Calculated properties

Calculations on Ca on Ga's site next to a vacancy of O in β-Ga2O3 in C2/m (on the Ga site with 4 O neighbours at a mean 1.84 Å and the O site with 3 Ga neighbours at a mean 1.91 Å, net spin 1 μB at charge +2 and 0 μB at charge +1, in a metastable form at charge +1) with HSE (remark: such barriers missed their lab check, and real ones can be far lower) yield a classical e⁻ capture barrier (CCD curve crossing, q_initial = +2) of 0.89 eV.

Calculations on a single Co adatom on Cu(100) with Ge in a quarter of its top layer with RPBE (remark: the same calculation in r2SCAN+rVV10 missed its lab check on metal adatoms; the adatom is metastable, as it's lower once it enters or rearranges the surface; the added element's arrangement is assumed) yield an adsorption energy relative to the free atom (negative = bound) of -2.563 eV.

With r²SCAN+rVV10, we obtain for HfO2 (polar orthorhombic, No. 29) doped with Al and W on 12.5% and 6.25% of the cation sites respectively (σ = 0, Hf26Al4W2O64 SQS (one configuration), homogeneous P reversal through P4_2/nmc) (remark: not checked against measurements; the path passes a structure below both polar states; probably an upper bound; the tetragonal structure is distorted) a polarization switching barrier of 14.9 meV per formula unit.

Calculations on an individual Pd atom on the (100) surface of Mo with GGA-PBEsol yield a nearest Mo neighbor distance at the minimum-energy binding site of 2.65 Å, an elevation above the unadsorbed surface's outermost atom at the energetically lowest site of 1.28 Å, a Bader charge at the most stable site of -0.75 e and an absolute value of the Hirshfeld-projected spin moment on the adatom, most stable site of 0.00 μ_B.

Calculations on gaseous Ti(OiPr)3 (name: triisopropoxotitanium) with binary-encounter-Bethe (BEB) theory on G0W0 levels//ωB97X-D3(BJ) (remark: not checked against measurements) yield a total electron-impact ionization cross section at 50 eV of 33.6 Å², a total electron-impact ionization cross section at 70 eV of 36.0 Å², a total electron-impact ionization cross section at 100 eV of 35.4 Å², a total electron-impact ionization cross section at 200 eV of 28.5 Å², a total electron-impact ionization cross section at 500 eV of 17.0 Å² and a total electron-impact ionization cross section at 1000 eV of 10.3 Å².

With HSE06 on r²SCAN geometries, we obtain for ZnSe (F-43m) with 6.25% of the Zn atoms replaced by Cu (1.4×10²¹ cm⁻³) (without spin-orbit coupling, periodic arrangement of neutral dopant atoms, undoped bulk r2SCAN cell dimensions) (remark: this method missed its lab check) an absorption-edge blueshift of -0.051 eV.

Calculations on an O atom (bonded to 1 Ti at 1.92 Å and 2 Zr at 2.00 to 2.06 Å; 2.5 Å from the defect's centre; 1.9 Å into the orthorhombic Hf0.5Zr0.5O2 from the electrode's outer plane that the polarization points away from) at interstitial N (1.4 Å outside the electrode's outer plane that the polarization points away from) in a stack of orthorhombic Hf0.5Zr0.5O2 slab between the (111) surfaces of two TiN electrodes, with a further 5.6 O atoms per square nanometre with r²SCAN ΔSCF (remark: atoms' shifts narrowly missed their lab check; one small model of the interface; the oxide has a head-to-head domain wall; includes a wider rearrangement of the stack; atoms move off their sites) yield a change in the same atom's O 1s binding energy on introducing the defect of -1.36 eV.

With HSE, we obtain for a molybdenum dopant on a zinc site (MoZn) in zincite (ZnO) (charge +3, spin 1/2, about Cs symmetry, nucleus: Zn with 4 O at 1.90 to 2.20 Å, 3.12 Å from the atom with the most spin, mean of 2 alike) (remark: the isotropic part lacks core polarization) an isotropic hyperfine coupling constant of ⁶⁷Zn of 14.3 MHz and a b(⁶⁷Zn) (hyperfine convention A∥ = a + 2b) of 0.40 MHz.

With r²SCAN, we obtain for an O atom (bonded to 2 In and 2 Zn; 3.84 Å from the defect) at an O vacancy (charge 0; the missing O was bonded to 3 In and 1 Zn; nearest metals In at 1.8 Å, In at 2.0 Å, Zn at 2.5 Å, In at 2.7 Å and In at 3.5 Å) in amorphous In-Zn oxide (In:Zn = 1:3) (remark: such values missed their lab check; a learned potential made the glass; it may ionize in a larger cell) a nuclear quadrupole coupling constant C_Q of ¹⁷O of 1.69 MHz and an asymmetry parameter η of the electric field gradient tensor of 0.71.

Calculations on the reaction Si-O + H2S → Si-SH + H-O of one molecule with one Si-O bond in Si2N2O glass (attack at the Si of one SiO1N3 unit, 1.64 Å bond taken as typical, leaving O shared by 2 Si with a bridging angle of 114°) with r²SCAN+rVV10 (remark: this method missed its lab check on reaction energies; a learned potential made the glass; other bonds change too; the attacked bond doesn't fully break) yield a ΔEr with respect to the isolated gas molecule and the empty glass host (exothermic if < 0) of 2.69 eV.

With r²SCAN+rVV10, we obtain for HfCp(NMe2)3 adsorbed on Si(100)-(2×1), with one NH2 and one H on each dimer, and every NH2 on the same side of the row (molecular adsorption, coverage 0.85 nm⁻²) a total Bader charge summed over the adsorbate atoms, net of nuclear charge of 0.01 e and a vacuum level shift ΔE_vac due to adsorption of -0.40 eV.

With B3LYP-D4/C-PCM, we obtain for OH⁻-mediated In–N bond scission in the InN model cluster InF2(H2O)-NHIn(OH)2(H2O) in water (microsolvated by 3 additional H2O, c(etchant) = 1 mol/L, bond hydrolysis) (remark: this method missed its lab check; the metal has fewer neighbors than in many solids, so may react far more easily than its film; the metal may hold too few waters; ωB97M-V's barriers on metals are below measured ones; forms with a further bridge, which can be much lower, were left out) a ΔG at 25 °C from the lower to the upper of the two points defining the ωB97M-V barrier of 65.2 kJ/mol.